Mn1 Mo2 Ti1 (F-43m, No. 216) was studied in DFT (PBEsol), where its electronic density of states near the Fermi level (within about 0.2 eV) equals 0.702 states/eV per atom and its mean magnitude of the group velocity on the Fermi surface equals 4.153 10⁵ m/s. Within DFT (PBEsol), In1 Pt1 Si1 (P4/nmm, No. 129) (uniaxially strained by +0.75% along [110]) is found to have a volume per atom of 18.5 Å3/atom. CuAu-ordered CuInS2 (P-4m2) was studied in DFT (r2SCAN), where its mh* (harmonic average over directions) equals 0.235 m0 and its optical transition energy (median) equals 4.542 eV. As measured, CuInS2 (roquesite, I-42d) has a hole mass of 1.3 m_e (Hall effect). Sn1 V1 (P2_13, No. 198) (cell parameters taken from VGe) was studied in DFT (LDA), where its electronic density of states near the Fermi level (within about 0.2 eV) equals 0.525 states/eV per atom. Within PET-MAD-S 1.6 (machine-learned potential), Ag2 Cd1 Ge1 S4 (I-42m, No. 121) is found to have an enthalpy of formation of -0.46 eV/atom. Within DFT (r2SCAN), B2 CoFe (Pm-3m) is found to have a magnetic moment per atom of 2.42 μ_B/atom. Experiment gives it a saturation moment per atom of 2.4 μB (nearly complete atomic order). Ag2 As4 Sr3 Zn2 (P-3m1, No. 164) was studied in DFT (r2SCAN), where its ρ_calc equals 5.707 g/cm³, its mean nearest-neighbour distance equals 2.739 Å, its unit-cell parameter a equals 4.426 Å, its unit cell dimension c equals 15.59 Å and its mean first-shell distance at the As site equals 2.593 Å. Ni2 Sb1 Zr1 (P6_3/mmc, No. 194) was studied in PBEsol+DMFT, where its calculated bandgap equals 0.00 eV. Within DFT (r2SCAN), Ag7 Au1 In2 Sb1 (Cm, No. 8) is found to have a volume per atom of 18.9 Å3/atom. Within SevenNet-0 (machine-learned potential), Nb6 Ni1 V5 (Immm, No. 71) is found to have a lowest zone-centre optic mode frequency (negative when imaginary) of 74.57 cm^-1. Ni9 Sb2 Zn1 (P4/mmm, No. 123) was studied in DFT (PBEsol), where its transverse sound velocity vt of the polycrystalline aggregate equals 2.971 km/s and its θD from elastic constants equals 433.2 K. Co3 Ir1 P4 Ti4 (P-43m, No. 215) was studied in PET-OMat-S (machine-learned potential), where its volume per atom equals 14.2 Å3/atom.